First-principles data

compound & space group & system & functional & remark & result \\
\hline
Cu$_{2}$Ru$_{3}$O$_{8}$ (copper ruthenium oxide) & No. 12 & (310) face, top layer O, then RuO & DFT (r2SCAN) & - & work function 5.63 eV \\
LaCu0.375Ga0.625O3 & R-3c & random alloy & DFT (r2SCAN) & The cell didn't keep the structure that is given, since the atoms of one kind of site moved 0.19 Å together, so its values are those of a distorted form & mean lengths of the given structures bonds (Cu–O) 1.98 Å; mean lengths of the given structures bonds (Ga–O) 1.97 Å \\
Dy$_{2}$OS$_{2}$ & No. 14 & missing O atom & r2SCAN with HSE06 band edges & further charges may be stable & emission width at 300 K (electron capture at charge +2) 0.45 eV \\
zinc-blende AlP & - & native P interstitial, in the growth that favours it most & r2SCAN with HSE06 band edges & - & formation energy with Fermi level at valence band top (charge +3) 2.05 eV; formation energy with Fermi level at valence band top (charge +2) 2.30 eV; formation energy with Fermi level at valence band top (charge +1) 2.25 eV; formation energy with Fermi level at valence band top (charge 0) 3.56 eV; formation energy with Fermi level at valence band top (charge -1) 5.01 eV \\
3C-SiC & No. 216 & complex of C-site N and C-site N & hybrid DFT (HSE06) & - & net spin moment (charge +2) 0 μB \\
SrLaAgSe$_{2}$S & No. 63 & Sr-site Y, in the growth that favours it most & r2SCAN+rVV10 with HSE06 band edges & - & formation energy with Fermi level at valence band top (charge +1) 0.05 eV; formation energy with Fermi level at valence band top (charge 0) 2.31 eV \\
Au$_{2}$O(SeO$_{3}$)$_{2}$ & No. 32 & O-site C, site 2a at 0 0 0.69, in equilibrium with the phases into which the crystal would decompose & r2SCAN+rVV10 with HSE06 band edges & further charges may be stable & formation energy with Fermi level at valence band top (charge 0) 4.26 eV; formation energy with Fermi level at valence band top (charge -1) 7.46 eV; formation energy with Fermi level at valence band top (charge -2) 11.08 eV \\
Cu2HfTe3 & C2/m & (100) surface, ending in Cu over Te, from the bulk band edges & hybrid DFT (HSE06) & - & electron affinity 4.24 eV \\
Co-Pd-Cu compound CoPd$_{3}$Cu$_{2}$ & No. 123 & (100) face, top layer half a plane of Pd, then CoCu$_{2}$ & DFT (r2SCAN) & - & outer atoms move out from slab middle (Pd) -0.04 Å \\
GaN & - & Cl migration by the interstitial mechanism, wurtzite, charge -1 & hybrid DFT (HSE06) & this method missed its lab check & migration barrier (within the (0 0 1) plane) 1.11 eV \\
HfTiO4 & I41/a & (001) surface, ending in 2 O over HfTi, from the bulk band edges & DFT (r2SCAN) & - & ionization potential 7.95 eV \\
Si$_{2}$N$_{2}$O & No. 36 & complex of Si-site P and O-site F & PBE0 & some electrons of F_O–P_Si(-4) may be the host's own; F_O–P_Si(-4) may not be converged & transition level above valence band (-2/-4) 6.36 eV \\
Cr6C2N & P-31m & (10-10) surface, ending in half a plane of Cr2N over Cr2C & DFT (r2SCAN) & - & work function 3.79 eV \\
Pb(AsF$_{6}$)$_{2}$ & No. 115 & - & hybrid DFT (HSE06) & - & theoretical layer band gap 7.53 eV \\
BaIn$_{2}$Se$_{4}$ (barium indium selenide) & No. 70 & (010) face, top layer Se, then In, from the bulk band edges & r2SCAN+rVV10 & - & electron affinity 4.35 eV \\
β-Si$_{3}$N$_{4}$ & - & Si-site Ga & r2SCAN with HSE06 band edges & further charges may be stable & transition level above valence band (0/-1) 0.90 eV; transition level below conduction band (0/-1) 4.87 eV \\